First-principles data

compound	symmetry	theory	largest spin moment on one atom [μB]
rhombohedral RhFe4	R-3m	DFT-PBEsol	2.694